Calculated properties

crystal  space group  system  experiment  method  remark  result
AgAl  No. 156  neutral vacancy on the Ag sublattice (site 3 of 4), supercell of 32 atoms  -  GGA-PBEsol  -  mean outward relaxation of the nearest neighbours around the defect -0.042 Å; maximum change in position of a host atom 0.102 Å
Mg2Zn2SiGeO8  Imm2  -  -  GGA-PBE  -  polycrystalline longitudinal sound velocity 7.712 km s⁻¹; polycrystalline transverse sound velocity 4.214 km s⁻¹; Debye temperature from elastic constants 644.6 K
cubic STO  No. 221  -  band gap 3.3 eV (perovskite)  r2SCANh  -  calculated largest gap near E_F 2.980 eV; calculated highest occupied to lowest unoccupied eigenvalue gap 2.980 eV
SnSi2Ge3(010) surface  No. 44  H-terminated 6.1 Å slab  -  GGA-PBEsol  -  valence band maximum below the vacuum level 4.26 eV
Bi2O2Te  I4/mmm  (101) surface, 7.6 Å film  -  PBE+D4  doubtful: it includes the strain energy of another functional's geometry  γ_surf 0.72 J m-2
Pb5S4Se(100) surface  No. 12  6.2 Å slab  -  revTPSS  -  E_vac − E_CBM 3.89 eV
Pt2SSeTe2  P3m1  sheet, 1 layer  -  PBE+D3(BJ)  doubtful  valence band maximum below the vacuum level 4.79 eV
WMoN2  No. 25  neutral vacancy on the Mo sublattice, 32-atom supercell, referenced to the pure elements  -  PET-MAD-S 1.6 (machine-learned potential)  -  E_form -1.69 eV
Sn2Si3C2Ge3  No. 8  Al at the Sn position (4-fold site), 1 out of 6  -  GGA-PBEsol  -  DOS within ~0.4 eV of E_F 0.179 states/eV per atom
Mg2LaTaO6(11-20) surface  No. 148  11.1 Å slab  -  GGA-PBEsol  -  γ_surf 0.82 J m-2
CdI2-type MgBr2  P-3m1  sheet, 4 layers  -  PBE+D3(BJ)  -  average nearest-neighbor distance 2.673 Å; z_max − z_min of the atomic positions 21.84 Å; mean interlayer distance 6.269 Å
1T-tin(IV) selenide  No. 164  In at the Sn position, 1 out of 9  -  PBEsol+D3(BJ)  doubtful: it includes the strain energy of another functional's geometry  energy of substitution 0.37 eV